Simulation summary

Within r2SCAN+rVV10, CaBi3O4Br3 in I4mm is found to have an energy offset between the first and second valence bands of 0.25 eV.
Within DFT (r2SCAN), Ca3B2N4 in Cmce is found to have an energy offset between the first and second valence bands of 0.00 eV.